Fm-3m CaF2(111) on C2/m Y2Si2O7(110) was studied in r2SCAN+rVV10 with HSE06 band edges, where its E_v(CaF2) - E_v(Y2Si2O7) equals -2.23 eV and its E_c(CaF2) - E_c(Y2Si2O7) equals 0.649 eV. SrO(100) deposited on SbI3(10-11) was studied in r2SCAN+rVV10 with HSE06 band edges, where its E_v(SrO) - E_v(SbI3) equals 0.686 eV and its E_c(SrO) - E_c(SbI3) equals 3.27 eV. Within r2SCAN+rVV10 with HSE06 band edges, F-43m ZnS(110) on Fm-3m GeTe(110) is found to have an E_v(ZnS) - E_v(GeTe) of -1.81 eV and an E_c(ZnS) - E_c(GeTe) of 1.31 eV. Fm-3m PbF2(110) on I-42d CuInSe2(110) was studied in r2SCAN+rVV10 with HSE06 band edges, where its E_v(PbF2) - E_v(CuInSe2) equals -2.55 eV and its E_c(PbF2) - E_c(CuInSe2) equals 2.14 eV. Pm-3m SrTiO3(100) on I4mm BaSrTi2O6(110) [perovskite (100)] was studied in r2SCAN+rVV10 with HSE06 band edges, where its E_v(SrTiO3) - E_v(BaSrTi2O6) equals -0.0240 eV and its E_c(SrTiO3) - E_c(BaSrTi2O6) equals 0.00625 eV. Na2S(111) deposited on Na2Se(111) was studied in r2SCAN+rVV10 with HSE06 band edges, where its E_v(Na2S) - E_v(Na2Se) equals -0.520 eV and its E_c(Na2S) - E_c(Na2Se) equals 0.118 eV. Within r2SCAN+rVV10 with HSE06 band edges, CaF2(111) deposited on MgTi2O5(001) is found to have an E_v(CaF2) - E_v(MgTi2O5) of -3.24 eV and an E_c(CaF2) - E_c(MgTi2O5) of 1.80 eV. Pna21 ZnCl2(110) on Pnma PbBr2(101) was studied in r2SCAN+rVV10 with HSE06 band edges, where its E_v(ZnCl2) - E_v(PbBr2) equals -1.07 eV and its E_c(ZnCl2) - E_c(PbBr2) equals 0.980 eV. RbBr(100) deposited on K2PtCl4(201), fit 2 was studied in r2SCAN+rVV10 with HSE06 band edges, where its E_v(RbBr) - E_v(K2PtCl4) equals -0.232 eV and its E_c(RbBr) - E_c(K2PtCl4) equals 2.06 eV. Within r2SCAN+rVV10 with HSE06 band edges, TiO2(112) [I41/amd] deposited on HgF2(100) is found to have an E_v(TiO2) - E_v(HgF2) of 0.637 eV and an E_c(TiO2) - E_c(HgF2) of 1.74 eV. Within r2SCAN+rVV10 with HSE06 band edges, CaZrO3(100) deposited on BiFeO3(11-20) is found to have an E_v(CaZrO3) - E_v(BiFeO3) of -1.08 eV and an E_c(CaZrO3) - E_c(BiFeO3) of 1.18 eV. Within r2SCAN+rVV10 with HSE06 band edges, MgO(100) deposited on BaZrO3(100) is found to have an E_v(MgO) - E_v(BaZrO3) of 0.255 eV and an E_c(MgO) - E_c(BaZrO3) of 2.27 eV. Within r2SCAN+rVV10 with HSE06 band edges, NaI(110) deposited on Mg2Si(110) is found to have an E_v(NaI) - E_v(Mg2Si) of -3.27 eV and an E_c(NaI) - E_c(Mg2Si) of 0.664 eV. Within r2SCAN+rVV10 with HSE06 band edges, monoclinic BiVO4(010) deposited on monoclinic HfZrO4(001) [ferroelectric hafnia (100)] is found to have an E_v(BiVO4) - E_v(HfZrO4) of 0.655 eV and an E_c(BiVO4) - E_c(HfZrO4) of -1.93 eV. Within r2SCAN+rVV10 with HSE06 band edges, Fm-3m Ar(111) on P21/m V2O5(001) is found to have an E_v(Ar) - E_v(V2O5) of -1.17 eV and an E_c(Ar) - E_c(V2O5) of 6.41 eV. Within r2SCAN+rVV10 with HSE06 band edges, InSe(0001) [P63/mmc] deposited on CrGeTe3(0001) is found to have an E_v(InSe) - E_v(CrGeTe3) of -0.454 eV. KH(100) deposited on SrSe(100) was studied in r2SCAN+rVV10 with HSE06 band edges, where its E_v(KH) - E_v(SrSe) equals -1.02 eV and its E_c(KH) - E_c(SrSe) equals 0.548 eV. SrF2(111) deposited on CaMg2Sb2(0001) was studied in r2SCAN+rVV10 with HSE06 band edges, where its E_v(SrF2) - E_v(CaMg2Sb2) equals -6.09 eV and its E_c(SrF2) - E_c(CaMg2Sb2) equals 1.81 eV. BaF2(110) deposited on CsBr(110) was studied in r2SCAN+rVV10 with HSE06 band edges, where its E_v(BaF2) - E_v(CsBr) equals -2.78 eV and its E_c(BaF2) - E_c(CsBr) equals 0.493 eV. Within r2SCAN+rVV10 with HSE06 band edges, SrWO4(101) deposited on LaNbO4(110) is found to have an E_v(SrWO4) - E_v(LaNbO4) of -0.416 eV and an E_c(SrWO4) - E_c(LaNbO4) of 0.272 eV. KCl(100) deposited on ZnSnSb2(100) was studied in r2SCAN+rVV10 with HSE06 band edges, where its E_v(KCl) - E_v(ZnSnSb2) equals -2.85 eV and its E_c(KCl) - E_c(ZnSnSb2) equals 3.38 eV. Within r2SCAN+rVV10 with HSE06 band edges, AlPO4(0001) deposited on NaBiO3(0001) is found to have an E_v(AlPO4) - E_v(NaBiO3) of 0.876 eV and an E_c(AlPO4) - E_c(NaBiO3) of 6.08 eV. Within r2SCAN+rVV10 with HSE06 band edges, AlN(10-10) deposited on zinc-blende BN(111)B, fit 3 is found to have an E_v(AlN) - E_v(BN) of -1.65 eV and an E_c(AlN) - E_c(BN) of -1.79 eV. Within r2SCAN+rVV10 with HSE06 band edges, Fm-3m SrF2(111) on P4/nmm NdOCl(001), fit 2 (remark: 4f levels left out) is found to have an E_v(SrF2) - E_v(NdOCl) of -1.43 eV and an E_c(SrF2) - E_c(NdOCl) of 1.71 eV.